Computed values

Boltzmann equation in the hybrid HSE06, with As's mass set to 31 predicts that Sn2Cd2AsP3 (C2) (temperature: 300, mass of: As, mass: 31.0) has an average κ_L at 300 K (HSE06 BTE, one element's mass modified) of 16.93 W/mK, a κ_L along the highest-κ_L direction with one element's mass modified (BTE, HSE06, 300 K) of 18.08 W/mK, a lowest directional κ_L at 300 K from the HSE06 phonon Boltzmann transport equation with one element's mass modified of 15.65 W/mK, a lattice thermal conductivity anisotropy ratio κ_max/κ_min at 300 K (BTE, HSE06, one element's mass changed) of 1.16, a directionally averaged lattice thermal conductivity of the isotopically pure crystal at 300 K from the Boltzmann transport equation using HSE06, with an altered atomic mass for one element of 17.67 W/mK and an average phonon linewidth-to-frequency ratio at 300 K from the HSE06 Boltzmann transport equation with the mass of one element altered of 0.49 %.
Boltzmann equation in the hybrid HSE06, with O's mass set to 100 predicts that V8O (P42/mnm) (temperature: 300, mass of: O, mass: 100.0) (remark: without scattering by electrons; metallic, and in good metals electrons carry most of the heat; the lattice part leaves out scattering by electrons, so may be too high) has an average κ_L at 300 K (HSE06 BTE, one element's mass modified) of 20.32 W/mK, a κ_L along the highest-κ_L direction with one element's mass modified (BTE, HSE06, 300 K) of 31.17 W/mK, a lowest directional κ_L at 300 K from the HSE06 phonon Boltzmann transport equation with one element's mass modified of 14.90 W/mK, a lattice thermal conductivity anisotropy ratio κ_max/κ_min at 300 K (BTE, HSE06, one element's mass changed) of 2.09, a directionally averaged lattice thermal conductivity of the isotopically pure crystal at 300 K from the Boltzmann transport equation using HSE06, with an altered atomic mass for one element of 20.36 W/mK and a HSE06 phonon BTE thermal conductivity in the a direction at 300 K with a modified mass for one atomic species of 14.90 W/mK.
Boltzmann equation in the hybrid HSE06, with Cd's mass set to 40.1 predicts that Cd(VO)2(PO4)2 (Fdd2) (temperature: 300, grain: 50, mass of: Cd, mass: 40.1) (remark: without scattering by spins) has an average κ_L at 300 K (HSE06 BTE, one element's mass modified) of 1.74 W/mK, a κ_L along the highest-κ_L direction with one element's mass modified (BTE, HSE06, 300 K) of 2.40 W/mK, a lowest directional κ_L at 300 K from the HSE06 phonon Boltzmann transport equation with one element's mass modified of 1.41 W/mK, a lattice thermal conductivity anisotropy ratio κ_max/κ_min at 300 K (BTE, HSE06, one element's mass changed) of 1.70, a directionally averaged lattice thermal conductivity of the isotopically pure crystal at 300 K from the Boltzmann transport equation using HSE06, with an altered atomic mass for one element of 1.74 W/mK and a HSE06 phonon BTE thermal conductivity in the a direction at 300 K with a modified mass for one atomic species of 1.41 W/mK.
Boltzmann equation in the hybrid HSE06, with Si's mass set to 72.6 predicts that ZnSiAsP (I212121) (temperature: 300, mass of: Si, mass: 72.6) has an average κ_L at 300 K (HSE06 BTE, one element's mass modified) of 22.29 W/mK, a κ_L along the highest-κ_L direction with one element's mass modified (BTE, HSE06, 300 K) of 22.67 W/mK, a lowest directional κ_L at 300 K from the HSE06 phonon Boltzmann transport equation with one element's mass modified of 21.90 W/mK, a lattice thermal conductivity anisotropy ratio κ_max/κ_min at 300 K (BTE, HSE06, one element's mass changed) of 1.04, a directionally averaged lattice thermal conductivity of the isotopically pure crystal at 300 K from the Boltzmann transport equation using HSE06, with an altered atomic mass for one element of 22.94 W/mK and an average phonon linewidth-to-frequency ratio at 300 K from the HSE06 Boltzmann transport equation with the mass of one element altered of 0.80 %.
Boltzmann equation in the hybrid HSE06, with Sn's mass set to 300 gives SnSr4N4 (P-1) (temperature: 300, mass of: Sn, mass: 300.0) an average κ_L at 300 K (HSE06 BTE, one element's mass modified) of 2.71 W/mK, a κ_L along the highest-κ_L direction with one element's mass modified (BTE, HSE06, 300 K) of 3.23 W/mK, a lowest directional κ_L at 300 K from the HSE06 phonon Boltzmann transport equation with one element's mass modified of 2.34 W/mK, a lattice thermal conductivity anisotropy ratio κ_max/κ_min at 300 K (BTE, HSE06, one element's mass changed) of 1.38, a directionally averaged lattice thermal conductivity of the isotopically pure crystal at 300 K from the Boltzmann transport equation using HSE06, with an altered atomic mass for one element of 2.72 W/mK and an average phonon linewidth-to-frequency ratio at 300 K from the HSE06 Boltzmann transport equation with the mass of one element altered of 2.89 %.
Boltzmann equation in the hybrid HSE06, with S's mass set to 127.6 predicts that chalcopyrite GaCuS2 (temperature: 300, mass of: S, mass: 127.6) has an average κ_L at 300 K (HSE06 BTE, one element's mass modified) of 9.64 W/mK, a κ_L along the highest-κ_L direction with one element's mass modified (BTE, HSE06, 300 K) of 10.43 W/mK, a lowest directional κ_L at 300 K from the HSE06 phonon Boltzmann transport equation with one element's mass modified of 9.24 W/mK, a lattice thermal conductivity anisotropy ratio κ_max/κ_min at 300 K (BTE, HSE06, one element's mass changed) of 1.13, a directionally averaged lattice thermal conductivity of the isotopically pure crystal at 300 K from the Boltzmann transport equation using HSE06, with an altered atomic mass for one element of 9.73 W/mK and an average phonon linewidth-to-frequency ratio at 300 K from the HSE06 Boltzmann transport equation with the mass of one element altered of 1.61 %.
Boltzmann equation in the hybrid HSE06, with Zn's mass set to 111 predicts that BeZnTe2 (I-42d) (temperature: 300, mass of: Zn, mass: 111.0) has an average κ_L at 300 K (HSE06 BTE, one element's mass modified) of 10.96 W/mK, a κ_L along the highest-κ_L direction with one element's mass modified (BTE, HSE06, 300 K) of 11.15 W/mK, a lowest directional κ_L at 300 K from the HSE06 phonon Boltzmann transport equation with one element's mass modified of 10.59 W/mK, a lattice thermal conductivity anisotropy ratio κ_max/κ_min at 300 K (BTE, HSE06, one element's mass changed) of 1.05, a directionally averaged lattice thermal conductivity of the isotopically pure crystal at 300 K from the Boltzmann transport equation using HSE06, with an altered atomic mass for one element of 11.57 W/mK and an average phonon linewidth-to-frequency ratio at 300 K from the HSE06 Boltzmann transport equation with the mass of one element altered of 0.57 %.
Boltzmann equation in the hybrid HSE06, with Sc's mass set to 175 gives Sc2O2S (P-3m1) (temperature: 300, mass of: Sc, mass: 175.0) an average κ_L at 300 K (HSE06 BTE, one element's mass modified) of 10.40 W/mK, a κ_L along the highest-κ_L direction with one element's mass modified (BTE, HSE06, 300 K) of 11.85 W/mK, a lowest directional κ_L at 300 K from the HSE06 phonon Boltzmann transport equation with one element's mass modified of 7.48 W/mK, a lattice thermal conductivity anisotropy ratio κ_max/κ_min at 300 K (BTE, HSE06, one element's mass changed) of 1.58, a directionally averaged lattice thermal conductivity of the isotopically pure crystal at 300 K from the Boltzmann transport equation using HSE06, with an altered atomic mass for one element of 10.42 W/mK and an average phonon linewidth-to-frequency ratio at 300 K from the HSE06 Boltzmann transport equation with the mass of one element altered of 1.30 %.
Boltzmann equation in the hybrid HSE06, with O's mass set to 78 predicts that orthorhombic VCrO4 (temperature: 300, grain: 50, mass of: O, mass: 78.0) (remark: without scattering by spins) has an average κ_L at 300 K (HSE06 BTE, one element's mass modified) of 15.37 W/mK, a κ_L along the highest-κ_L direction with one element's mass modified (BTE, HSE06, 300 K) of 16.04 W/mK, a lowest directional κ_L at 300 K from the HSE06 phonon Boltzmann transport equation with one element's mass modified of 14.97 W/mK, a lattice thermal conductivity anisotropy ratio κ_max/κ_min at 300 K (BTE, HSE06, one element's mass changed) of 1.07, a directionally averaged lattice thermal conductivity of the isotopically pure crystal at 300 K from the Boltzmann transport equation using HSE06, with an altered atomic mass for one element of 15.44 W/mK and a HSE06 phonon BTE thermal conductivity in the a direction at 300 K with a modified mass for one atomic species of 16.04 W/mK.
Boltzmann equation in the hybrid HSE06, with Mg's mass set to 121.8 predicts that MgSb2O6 (P42/mnm) (temperature: 300, mass of: Mg, mass: 121.8) has an average κ_L at 300 K (HSE06 BTE, one element's mass modified) of 25.10 W/mK, a κ_L along the highest-κ_L direction with one element's mass modified (BTE, HSE06, 300 K) of 26.47 W/mK, a lowest directional κ_L at 300 K from the HSE06 phonon Boltzmann transport equation with one element's mass modified of 24.42 W/mK, a lattice thermal conductivity anisotropy ratio κ_max/κ_min at 300 K (BTE, HSE06, one element's mass changed) of 1.08, a directionally averaged lattice thermal conductivity of the isotopically pure crystal at 300 K from the Boltzmann transport equation using HSE06, with an altered atomic mass for one element of 26.82 W/mK and an average phonon linewidth-to-frequency ratio at 300 K from the HSE06 Boltzmann transport equation with the mass of one element altered of 0.70 %.
Boltzmann equation in the hybrid HSE06, with Li's mass set to 63.5 predicts that chalcopyrite LiInSe2 (I-42d) (temperature: 300, mass of: Li, mass: 63.5) has an average κ_L at 300 K (HSE06 BTE, one element's mass modified) of 4.82 W/mK, a κ_L along the highest-κ_L direction with one element's mass modified (BTE, HSE06, 300 K) of 5.87 W/mK, a lowest directional κ_L at 300 K from the HSE06 phonon Boltzmann transport equation with one element's mass modified of 4.30 W/mK, a lattice thermal conductivity anisotropy ratio κ_max/κ_min at 300 K (BTE, HSE06, one element's mass changed) of 1.37, a directionally averaged lattice thermal conductivity of the isotopically pure crystal at 300 K from the Boltzmann transport equation using HSE06, with an altered atomic mass for one element of 4.92 W/mK and an average phonon linewidth-to-frequency ratio at 300 K from the HSE06 Boltzmann transport equation with the mass of one element altered of 1.38 %.
Boltzmann equation in the hybrid HSE06, with Mg's mass set to 65.4 gives ordered Mg0.2Zn0.8O (Cmc21) (temperature: 300, mass of: Mg, mass: 65.4) an average κ_L at 300 K (HSE06 BTE, one element's mass modified) of 43.18 W/mK, a κ_L along the highest-κ_L direction with one element's mass modified (BTE, HSE06, 300 K) of 49.46 W/mK, a lowest directional κ_L at 300 K from the HSE06 phonon Boltzmann transport equation with one element's mass modified of 37.16 W/mK, a lattice thermal conductivity anisotropy ratio κ_max/κ_min at 300 K (BTE, HSE06, one element's mass changed) of 1.33, a directionally averaged lattice thermal conductivity of the isotopically pure crystal at 300 K from the Boltzmann transport equation using HSE06, with an altered atomic mass for one element of 47.42 W/mK and an average phonon linewidth-to-frequency ratio at 300 K from the HSE06 Boltzmann transport equation with the mass of one element altered of 0.84 %.
Boltzmann equation in the hybrid HSE06, with Te's mass set to 32.1 predicts that Mg6Te5Se (C2/m) (temperature: 300, mass of: Te, mass: 32.1) has an average κ_L at 300 K (HSE06 BTE, one element's mass modified) of 2.13 W/mK, a κ_L along the highest-κ_L direction with one element's mass modified (BTE, HSE06, 300 K) of 2.32 W/mK, a lowest directional κ_L at 300 K from the HSE06 phonon Boltzmann transport equation with one element's mass modified of 1.98 W/mK, a lattice thermal conductivity anisotropy ratio κ_max/κ_min at 300 K (BTE, HSE06, one element's mass changed) of 1.17, a directionally averaged lattice thermal conductivity of the isotopically pure crystal at 300 K from the Boltzmann transport equation using HSE06, with an altered atomic mass for one element of 2.14 W/mK and an average phonon linewidth-to-frequency ratio at 300 K from the HSE06 Boltzmann transport equation with the mass of one element altered of 6.92 %.
Boltzmann equation in the hybrid HSE06, with In's mass set to 65.4 gives stannite-type InZn2CuSe4 (temperature: 300, mass of: In, mass: 65.4) an average κ_L at 300 K (HSE06 BTE, one element's mass modified) of 8.03 W/mK, a κ_L along the highest-κ_L direction with one element's mass modified (BTE, HSE06, 300 K) of 8.25 W/mK, a lowest directional κ_L at 300 K from the HSE06 phonon Boltzmann transport equation with one element's mass modified of 7.92 W/mK, a lattice thermal conductivity anisotropy ratio κ_max/κ_min at 300 K (BTE, HSE06, one element's mass changed) of 1.04, a directionally averaged lattice thermal conductivity of the isotopically pure crystal at 300 K from the Boltzmann transport equation using HSE06, with an altered atomic mass for one element of 8.14 W/mK and an average phonon linewidth-to-frequency ratio at 300 K from the HSE06 Boltzmann transport equation with the mass of one element altered of 1.53 %.
Boltzmann equation in the hybrid HSE06, with Lu's mass set to 88.9 predicts that InLuO3 (R-3) (temperature: 300, mass of: Lu, mass: 88.9) has an average κ_L at 300 K (HSE06 BTE, one element's mass modified) of 12.56 W/mK, a κ_L along the highest-κ_L direction with one element's mass modified (BTE, HSE06, 300 K) of 12.68 W/mK, a lowest directional κ_L at 300 K from the HSE06 phonon Boltzmann transport equation with one element's mass modified of 12.33 W/mK, a lattice thermal conductivity anisotropy ratio κ_max/κ_min at 300 K (BTE, HSE06, one element's mass changed) of 1.03, a directionally averaged lattice thermal conductivity of the isotopically pure crystal at 300 K from the Boltzmann transport equation using HSE06, with an altered atomic mass for one element of 12.57 W/mK and an average phonon linewidth-to-frequency ratio at 300 K from the HSE06 Boltzmann transport equation with the mass of one element altered of 1.96 %.
Boltzmann equation in the hybrid HSE06, with N's mass set to 65 predicts that Zn2NI (Pnma) (temperature: 300, mass of: N, mass: 65.0) has an average κ_L at 300 K (HSE06 BTE, one element's mass modified) of 1.21 W/mK, a κ_L along the highest-κ_L direction with one element's mass modified (BTE, HSE06, 300 K) of 1.42 W/mK, a lowest directional κ_L at 300 K from the HSE06 phonon Boltzmann transport equation with one element's mass modified of 1.02 W/mK, a lattice thermal conductivity anisotropy ratio κ_max/κ_min at 300 K (BTE, HSE06, one element's mass changed) of 1.39, a directionally averaged lattice thermal conductivity of the isotopically pure crystal at 300 K from the Boltzmann transport equation using HSE06, with an altered atomic mass for one element of 1.23 W/mK and an average phonon linewidth-to-frequency ratio at 300 K from the HSE06 Boltzmann transport equation with the mass of one element altered of 5.78 %.
Boltzmann equation in the hybrid HSE06, with K's mass set to 7 predicts that Fe4K2O7 (P-31m) (temperature: 300, mass of: K, mass: 7.0) (remark: without scattering by spins) has an average κ_L at 300 K (HSE06 BTE, one element's mass modified) of 5.17 W/mK, a κ_L along the highest-κ_L direction with one element's mass modified (BTE, HSE06, 300 K) of 5.67 W/mK, a lowest directional κ_L at 300 K from the HSE06 phonon Boltzmann transport equation with one element's mass modified of 4.16 W/mK, a lattice thermal conductivity anisotropy ratio κ_max/κ_min at 300 K (BTE, HSE06, one element's mass changed) of 1.36, a directionally averaged lattice thermal conductivity of the isotopically pure crystal at 300 K from the Boltzmann transport equation using HSE06, with an altered atomic mass for one element of 5.17 W/mK and a HSE06 phonon BTE thermal conductivity in the a direction at 300 K with a modified mass for one atomic species of 5.67 W/mK.
Boltzmann equation in the hybrid HSE06, with Be's mass set to 40 gives zinc-blende BeTe (temperature: 300, mass of: Be, mass: 40.0) an average κ_L at 300 K (HSE06 BTE, one element's mass modified) of 56.18 W/mK, a κ_L along the highest-κ_L direction with one element's mass modified (BTE, HSE06, 300 K) of 56.18 W/mK, a lowest directional κ_L at 300 K from the HSE06 phonon Boltzmann transport equation with one element's mass modified of 56.18 W/mK, a lattice thermal conductivity anisotropy ratio κ_max/κ_min at 300 K (BTE, HSE06, one element's mass changed) of 1.00, a directionally averaged lattice thermal conductivity of the isotopically pure crystal at 300 K from the Boltzmann transport equation using HSE06, with an altered atomic mass for one element of 62.01 W/mK and an average phonon linewidth-to-frequency ratio at 300 K from the HSE06 Boltzmann transport equation with the mass of one element altered of 0.40 %.
Boltzmann equation in the hybrid HSE06, with Al's mass set to 69.7 predicts that Al2SnTe (I-42d) (temperature: 300, mass of: Al, mass: 69.7) has an average κ_L at 300 K (HSE06 BTE, one element's mass modified) of 11.90 W/mK, a κ_L along the highest-κ_L direction with one element's mass modified (BTE, HSE06, 300 K) of 12.33 W/mK, a lowest directional κ_L at 300 K from the HSE06 phonon Boltzmann transport equation with one element's mass modified of 11.05 W/mK, a lattice thermal conductivity anisotropy ratio κ_max/κ_min at 300 K (BTE, HSE06, one element's mass changed) of 1.12, a directionally averaged lattice thermal conductivity of the isotopically pure crystal at 300 K from the Boltzmann transport equation using HSE06, with an altered atomic mass for one element of 12.11 W/mK and an average phonon linewidth-to-frequency ratio at 300 K from the HSE06 Boltzmann transport equation with the mass of one element altered of 0.80 %.
Boltzmann equation in the hybrid HSE06, with P's mass set to 121.8 gives SnCdSbP (Cc) (temperature: 300, mass of: P, mass: 121.8) an average κ_L at 300 K (HSE06 BTE, one element's mass modified) of 7.00 W/mK, a κ_L along the highest-κ_L direction with one element's mass modified (BTE, HSE06, 300 K) of 7.57 W/mK, a lowest directional κ_L at 300 K from the HSE06 phonon Boltzmann transport equation with one element's mass modified of 6.56 W/mK, a lattice thermal conductivity anisotropy ratio κ_max/κ_min at 300 K (BTE, HSE06, one element's mass changed) of 1.15, a directionally averaged lattice thermal conductivity of the isotopically pure crystal at 300 K from the Boltzmann transport equation using HSE06, with an altered atomic mass for one element of 7.07 W/mK and an average phonon linewidth-to-frequency ratio at 300 K from the HSE06 Boltzmann transport equation with the mass of one element altered of 1.20 %.
Boltzmann equation in the hybrid HSE06, with Ba's mass set to 87.6 predicts that BaTiP2O8 (C2/c) (temperature: 300, mass of: Ba, mass: 87.6) has an average κ_L at 300 K (HSE06 BTE, one element's mass modified) of 1.82 W/mK, a κ_L along the highest-κ_L direction with one element's mass modified (BTE, HSE06, 300 K) of 2.53 W/mK, a lowest directional κ_L at 300 K from the HSE06 phonon Boltzmann transport equation with one element's mass modified of 1.15 W/mK, a lattice thermal conductivity anisotropy ratio κ_max/κ_min at 300 K (BTE, HSE06, one element's mass changed) of 2.20, a directionally averaged lattice thermal conductivity of the isotopically pure crystal at 300 K from the Boltzmann transport equation using HSE06, with an altered atomic mass for one element of 1.83 W/mK and an average phonon linewidth-to-frequency ratio at 300 K from the HSE06 Boltzmann transport equation with the mass of one element altered of 3.81 %.
Boltzmann equation in the hybrid HSE06, with S's mass set to 16 predicts that ordered ZnTe0.75S0.25 (P-43m) (temperature: 300, mass of: S, mass: 16.0) has an average κ_L at 300 K (HSE06 BTE, one element's mass modified) of 10.55 W/mK, a κ_L along the highest-κ_L direction with one element's mass modified (BTE, HSE06, 300 K) of 10.55 W/mK, a lowest directional κ_L at 300 K from the HSE06 phonon Boltzmann transport equation with one element's mass modified of 10.55 W/mK, a lattice thermal conductivity anisotropy ratio κ_max/κ_min at 300 K (BTE, HSE06, one element's mass changed) of 1.00, a directionally averaged lattice thermal conductivity of the isotopically pure crystal at 300 K from the Boltzmann transport equation using HSE06, with an altered atomic mass for one element of 11.01 W/mK and an average phonon linewidth-to-frequency ratio at 300 K from the HSE06 Boltzmann transport equation with the mass of one element altered of 1.07 %.
Boltzmann equation in the hybrid HSE06, with Ti's mass set to 178.5 gives TiIn2O5 (Pnma) (temperature: 300, mass of: Ti, mass: 178.5) an average κ_L at 300 K (HSE06 BTE, one element's mass modified) of 4.44 W/mK, a κ_L along the highest-κ_L direction with one element's mass modified (BTE, HSE06, 300 K) of 5.42 W/mK, a lowest directional κ_L at 300 K from the HSE06 phonon Boltzmann transport equation with one element's mass modified of 3.73 W/mK, a lattice thermal conductivity anisotropy ratio κ_max/κ_min at 300 K (BTE, HSE06, one element's mass changed) of 1.45, a directionally averaged lattice thermal conductivity of the isotopically pure crystal at 300 K from the Boltzmann transport equation using HSE06, with an altered atomic mass for one element of 4.47 W/mK and an average phonon linewidth-to-frequency ratio at 300 K from the HSE06 Boltzmann transport equation with the mass of one element altered of 3.63 %.
Boltzmann equation in the hybrid HSE06, with Sc's mass set to 69.7 predicts that GaScO3 (C2/m) (temperature: 300, mass of: Sc, mass: 69.7) has an average κ_L at 300 K (HSE06 BTE, one element's mass modified) of 21.37 W/mK, a κ_L along the highest-κ_L direction with one element's mass modified (BTE, HSE06, 300 K) of 31.27 W/mK, a lowest directional κ_L at 300 K from the HSE06 phonon Boltzmann transport equation with one element's mass modified of 14.93 W/mK, a lattice thermal conductivity anisotropy ratio κ_max/κ_min at 300 K (BTE, HSE06, one element's mass changed) of 2.10, a directionally averaged lattice thermal conductivity of the isotopically pure crystal at 300 K from the Boltzmann transport equation using HSE06, with an altered atomic mass for one element of 21.51 W/mK and an average phonon linewidth-to-frequency ratio at 300 K from the HSE06 Boltzmann transport equation with the mass of one element altered of 1.08 %.